Crystal; Method; Calculated Eg [eV]; expt.
3R-YCuO2; PBE0; 4.70; YCuO2 (phase not stated): optical gap = 3.5 eV